rev-vdW-DF2 predicts that hfac adsorbed on Al/Cu-terminated θ-CuAl2(101) (hfac: hexafluoroacetylacetonate) (remark: the surface itself rearranges) has a minimum adsorbate–surface O–Al distance of 1.87 Å, a minimum adsorbate–surface C–Cu distance of 2.13 Å, a minimum adsorbate–surface C–Al distance of 2.08 Å, a minimum adsorbate–surface F–Al distance of 2.28 Å, a r$_{max}$(O–C), adsorbate-internal bonds of 1.48 Å and a d$_{max}$(C-C) within the adsorbate of 1.52 Å. rev-vdW-DF2 predicts that Hdmap adsorbed on Al-terminated NiAl(100) (Hdmap: 1-dimethylamino-2-propanol) has a minimum adsorbate–surface O–Al distance of 1.98 Å, a minimum adsorbate–surface N–Al distance of 2.25 Å, a d$_{max}$(C-C) within the adsorbate of 1.53 Å, an internal C-O bond length of the adsorbate of 1.47 Å and a r$_{max}$(C–N), adsorbate-internal bonds of 1.50 Å.